Task: estimate the LAK on r2SCAN geometries result for an O atom (bonded to 2 In and 2 Zn; to 2 In and 1 Zn without the defect; 3.14 Å from the defect) at an O vacancy holding one H (charge +1; as H on metal; the missing O was bonded to 1 In, 1 Ga and 1 Zn; nearest metals In at 1.9 Å, Ga at 2.3 Å, Zn at 2.4 Å, In at 2.8 Å and In at 3.4 Å) in amorphous InGaZnO4 (remark: such values missed their lab check; a learned potential made the glass).
Answer: quadrupole coupling C_Q of ¹⁷O 1.87 MHz